DFT results

At the r²SCAN-D4/SMD//B3LYP-D4 level, aqueous Si-Ge scission with HF as the etching species (SiH(SiH₃)₂-GeH₃ cluster for SiGe) (explicit solvation by 3 further H2O, 1 mol dm⁻³ etchant, by an associative mechanism) (remark: this method missed its lab check; in ωB97M-V/SMD it lies below a neighboring minimum, so is no barrier from that side) shows a Gibbs free energy of the first transition state (Si-F bond formation and 2 H transfers) relative to the separated reactants at 25 °C of 72.5 kJ mol⁻¹ and a Gibbs energy ΔG of transition state 3 (hydrogen transfer step) with respect to infinitely separated reactants at 25 °C of 100.0 kJ mol⁻¹.